| Formula | Symmetry | System | Functional | Remark | Result |
|---|---|---|---|---|---|
| K2Li2SnTe4 | Fmm2 | +1.2% biaxial strain in the (001) plane | HSE | - | computed energy band gap 1.8 eV |
| La2InGa | Fm-3m | - | GGA-PBEsol | - | V/N 28 Å^3/atom |
| Pb2GeSi7 | R3m | - | r²SCAN | - | D(E) averaged from about 0.2 eV below to about 0.2 eV above E_F 0.088 states/eV per atom |
| Al4As3Bi | P-43m | - | PET-OMAD-S (machine-learned potential) | - | longitudinal sound velocity v_l (polycrystalline) 4.675 km s⁻¹; polycrystalline transverse sound velocity 2.577 km s⁻¹; θ_D from elastic constants 292.7 K |
| V3Nb3Pt2 | R32 | - | BLYP | doubtful: it includes the strain energy of another functional's geometry | enthalpy of formation -0.4 eV/atom |
| WRh | Pmma | - | PET-OMat-S (machine-learned potential) | without LO-TO splitting | top zone-centre optical mode 209 cm⁻¹ |
| YFe2Ga2C | P4/mmm | - | PET-OMat-S (machine-learned potential) | - | lowest zone-centre optic mode frequency (negative when imaginary) 148.2 cm⁻¹ |
| AlPS4 | I-4 | -3% biaxial strain in the (001) plane, other dimensions held | M11 | - | computed minimum direct band gap 8.350 eV |
| NiAg2 | I4/mmm | - | HSE | - | incompressibility 113 GPa |
| SrAg2PbGe | Imm2 | - | optB88-vdW | doubtful: it includes the strain energy of another functional's geometry | enthalpy of formation -0.2 eV/atom |
| Pt2RhAl | P4/mmm | - | optB86b-vdW | - | D(E) averaged from about 0.2 eV below to about 0.2 eV above E_F 0.689 states/eV per atom; mean Fermi speed 4.836 10⁵ m/s |
| BaCaBO3F | P-6 | - | r²SCAN | - | ε_s 12 |